Computed values

free-standing (211) slab of antipolar orthorhombic (Pbca) Hf0.5Zr0.5O2 with 5 cation layers, orientation given for a 10.0 Å × 5.2 Å × 5.1 Å cell, alternating hafnium and zirconium planes, biaxial strain ε = -3%, bare surfaces by r²SCAN+rVV10 (remark: not checked against measurements) → average M–O_2c bond length at the lower-vacuum-level surface 2.00 angstrom, Bader charge averaged over O sites bound to 2 cations on the face of lower vacuum level -1.26 e, average M–O_3c bond length at the lower-vacuum-level surface 2.14 angstrom, Bader charge averaged over O sites bound to 3 cations on the face of lower vacuum level -1.33 e, average M–O_4c bond length at the lower-vacuum-level surface 2.17 angstrom, Bader charge averaged over O sites bound to 4 cations on the face of lower vacuum level -1.35 e
substrate-free film of 6 cation layers cut parallel to (001) from crystalline GeO2 of the α-PbO2 structure type (Pbcn), hkl for a 4.3 × 5.3 × 4.8 Å cell, 2×1 in-plane cell, +2 H2O per face per 46 Å² by r²SCAN+rVV10 (remark: not checked against measurements) → mean surface M–(μ_2-O) bond distance 1.81 angstrom, average Bader charge of 2-fold coordinated surface O -1.24 e, mean surface M–(μ_3-O) bond distance 1.93 angstrom, average Bader charge of 3-fold coordinated surface O -1.28 e, average metal–OH bond length of surface μ_1-OH 1.83 angstrom, average net charge from Bader analysis of surface OH coordinated to 1 metal center -0.62 e